Simulation summary

Within GFN1-xTB (tight binding), Ag1 Br2 Cu1 (P-4m2) (remark: doubtful: the cell and its end members may not have kept one structure) is found to have an AgBr–CuBr mixing energy (F-43m endmembers as reference) of -15.15 meV atom⁻¹.
Within PET-OMAD-S (machine-learned potential), a Zn-for-Ge substitution (site 4 of 4) in ordered WGe0.8Si1.2 (P1) (site fraction 1/8) is found to have a substitutional energy of 0.38 eV.